Computed values

Crystal, Symmetry, Functional, Surface energy σ [J m-2]
Sc3SiSe2(001) surface, "Immm, No. 71", DFT-r2SCAN, 0.67
GeIr2S3(010) surface, "P21, No. 4", r2SCAN+rVV10, 1.43